First-principles data

crystal; symmetry; case; theory; remark; result
HgTl; -; film with its surfaces parallel to the (110) planes, ~11 Å thick; PBEsol+D3(BJ); -; electron work function 3.90 eV
Y2ScIn2; P4/mbm; -; MACE-MPA-0 (machine-learned potential); without LO-TO splitting; highest Γ-point phonon frequency 167 cm-1
ordered Hf₀.₅Ti₀.₅V₄Si₃; C2; point defect v_V[0], 32-atom simulation cell; GGA-PBEsol; -; D(E) averaged from about 0.4 eV below to about 0.4 eV above E_F 0.801 states/eV per atom
NaSr₃RuO₆; R-3c; point defect V_Na[0], 44-atom simulation cell; r²SCAN; not the ground state; "mean outward displacement of first-shell atoms from the defect site 0.048 Å; maximum host-atom displacement 0.076 Å"
YAuCuIn; F-43m; -; PET-MAD-S 1.6 (machine-learned potential); -; "longitudinal acoustic velocity (polycrystalline average) 3.365 km s⁻¹; v_t (polycrystal) 1.526 km s⁻¹; Debye temperature (elastic) 189.6 K"
Cs₂PdI₂Cl₄; I4/mmm; (100) slab, slab thickness = 12.1 Å; r²SCAN; -; ionization energy 6.61 eV
KScTi₂O₆; C2/c; (001) slab, slab thickness = 11.7 Å; GGA-PBEsol; -; surface energy σ 0.72 J m⁻²
lanthanum orthotantalate (LaTaO₄); Cmc2₁; point defect Sn_Ta, 1-in-4 replacement; DFT-LDA; -; "net magnetic moment of the simulation cell (spin only) 1 μ_B; largest local magnetic moment (spin contribution) 0.352 μ_B"
YCu₄Ga; Cmmm; point defect Ga_Cu[0] (8-fold site), 36-atom supercell, elemental reference states; GGA-PBEsol; -; energy of formation -0.53 eV
RhSnS; P-1; point defect Sb_S, 1-in-12 replacement; GGA-PBEsol; -; substitution energy 1.20 eV
MnCoNi₆; C2/m; point defect Co_Mn[0], 32-atom simulation cell; r²SCAN; -; "mean outward displacement of first-shell atoms from the defect site -0.030 Å; maximum host-atom displacement 0.040 Å"
ZrNiGe; Pnma; (100) slab, slab thickness = 9.8 Å; GGA-PBEsol; -; surface energy σ 2.38 J m⁻²
Cu2SnP2; P-3m1; (10-11) surface, 5.9 Å film; HISS; doubtful: it includes the strain energy of another functional's geometry; surface energy σ 0.55 J m⁻²
RhCu₈; I4/mmm; point defect Li_Cu (next to 10 Cu and 2 Rh), 1-in-24 replacement; r²SCAN; -; "lattice parameter a 7.629 Å; unit-cell parameter c 3.635 Å; ⟨d_NN⟩ (dopant site, 12-fold coordination) 2.558 Å; relative change in mean atomic volume 0.020 %"
Ti₃Ta₂NbRu₆; P4mm; point defect Zr_Ta (site 2 of 2), 1-in-4 replacement; HSE; doubtful: it includes the strain energy of another functional's geometry; substitution energy -0.72 eV
TiMoAg₃Al₃; Pmmm; -; PET-OMAD-S (machine-learned potential); -; average volume per atom 15.9 Å³ per atom
GeSi₁₁; R3; point defect Si_Ge[0], 48-atom simulation cell; r²SCAN; -; "mean outward displacement of first-shell atoms from the defect site -0.034 Å; maximum host-atom displacement 0.034 Å"
PdBiSe; P2₁3; -; GGA-PBEsol; -; average volume per atom 22.1 Å³ per atom
MgPd₃Cu₂; P-3m1; (10-10) slab, slab thickness = 11.1 Å; HSE; doubtful: the k-mesh, or the interpolation on it, may be too coarse; electron work function 4.44 eV
MgCd3Te4; Pmm2; -; r²SCAN; -; "lattice parameter a 4.624 Å; lattice parameter b 9.239 Å; unit-cell parameter c 6.529 Å"
Si₂CGe; Fmm2; -; PET-OMat-S (machine-learned potential); -; average volume per atom 16.7 Å³ per atom
wolframite-type InVO4; P2/c; (001) surface, 7.4 Å film; HSE; -; theoretical smallest valence-to-conduction band gap at the same k-point 3.287 eV
MgCd₂Se₃; C2/m; (110) slab, slab thickness = 11.2 Å; HSE; -; theoretical smallest valence-to-conduction band gap at the same k-point 1.626 eV
HfV₃In₂C₂; P3m1; point defect Mo_V (site 3 of 3), 1-in-12 replacement; HISS; -; D(E) averaged from about 0.4 eV below to about 0.4 eV above E_F 0.399 states/eV per atom
Hf3InN2; P63/mmc; Cd substituting for In, 1 in 6; r2SCAN+SOC; doubtful: it includes the strain energy of another functional's geometry; substitution energy 0.67 eV
Zr7ScPb8; Cm; -; optB86b-vdW; doubtful: it includes the strain energy of another functional's geometry; mixing enthalpy with respect to Pnma ScPb and Pnma ZrPb -1.189 meV atom⁻¹
TaW₃S₅Se₃; P1; point defect V_S[0] (site 2 of 5), 24-atom supercell, elemental reference states; rev-vdW-DF2; doubtful: it includes the strain energy of another functional's geometry; energy of formation 3.34 eV
ordered GeSe₀.₅Te₀.₅; R3m; -; rev-vdW-DF2; doubtful: the gap is so narrow that the bands may be inverted; electron effective mass m* 0.22 m₀
Ta₂NbSi₂; P4/mbm; -; DFT-LDA; doubtful: it includes the strain energy of another functional's geometry; formation energy from the elements -0.61 eV atom⁻¹
NaRuPb₂O₆; P2₁/c; (001) slab, slab thickness = 8.1 Å; r²SCAN; doubtful: the cells may differ in a second way, such as a distortion that only some of them made, so their differences needn't come from the stated change; electron work function 4.55 eV
ordered Hf₀.₂₅Zr₀.₇₅Se₂; R-3m; 2D sheet, layer number N = 1; r2SCAN+D3(BJ); -; cleavage energy E_cl 0.31 J m⁻²
MgAu₂Bi; P4/mmm; (110) slab, slab thickness = 9.7 Å; HSE; -; theoretical energy band gap 0.00 eV